First-principles data

formula & system & functional & remark & ¹⁷O quadrupolar coupling constant C_Q [MHz] \\
\hline
a-InGaZnO$_4$ (cooling rate 270 K/ps) & O atom (bonded to 2 In and 1 Zn at 1.96 to 2.10 Å), melt-quench model no. 8, without defects & LAK on r2SCAN geometries & such values missed their lab check; a learned potential made the glass & 5.34 \\